First-principles data

formula, space group, system, functional, remark, result
"H-saturated Si(100)-2×1 (two H per dimer, one on each Si)", -, "band of the Si-Cl stretch of Cl bonded to Si (one mode per cell) at the reacting site after the step Si-H* + HfCl4 → Si-Cl* + HfHCl3, computational cell 1.2 nm² in area", PBEsol, not checked against measurements; the product may have lower forms, absolute IR intensity A per cell (E-field perpendicular to the surface) 24 km/mol
amorphous In-Ga-Zn oxide (In:Ga:Zn = 2:3:1), -, "O atom (bonded to 2 Ga and 1 Zn; to 3 Ga without the defect; 3.20 Å from the defect) at an O vacancy with one H 3.9 Å away (charge -1; as H on metal; the missing O was bonded to 1 In, 2 Ga and 1 Zn; the metals nearest to the vacant site are Zn at 1.5 Å, Ga at 1.8 Å, Ga at 2.1 Å, Zn at 2.6 Å and In at 3.6 Å)", HSE06 on r2SCAN geometries, "such values missed their lab check; a learned potential made the glass; metals trap two of the electrons, and in HSE06 such forms are almost never as stable as charge +1; the sign means little, as η is near 1", C_Q(¹⁷O) 4.69 MHz
diamond-cubic Ge, Fd-3m, "Hg at a substitutional site (Hg_{Ge}), at the measured lattice, charge -1, spin 1/2, about Cs symmetry, nucleus: Ge with 3 Ge at 2.42 to 2.43 Å and 1 Hg at 2.50 Å, 4.13 Å from the atom with the most spin", DD-PBE0 on HSE06 geometries, probably depends on the cell's size; sensitive to the k-mesh, ∫(ρ↑ − ρ↓) dV over the atom's Voronoi cell 0.005 electrons
conversion of H2O2 and Ge(OH)(OGeH3)3 to Ge(OH)(OOH)(OGeH3)2 and GeH3(OH) in an aqueous medium, -, "1 M undissociated species in pure water, implicit solvent only", LC-ωPBE-D3(BJ)/SMD//B3LYP-D4, checked against only a few measurements, Gibbs free energy of reaction at 25 °C 20.8 kJ mol⁻¹